Simulation summary

With r²SCAN+rVV10, we obtain for iridium (100) surface, bare before adsorption, with 13.6 × 10¹⁴ O atoms/cm² adsorbed (surface unit cell of 1.18 nm²) (remark: from a provisional projection) a mean ICOHP of the intact back bonds to Ir before the modification (surface Ir bonded to 2 O of the added atoms) of -1.62 eV and a mean ICOHP of the intact back bonds to Ir after the modification (surface Ir bonded to 2 O of the added atoms) of -1.32 eV.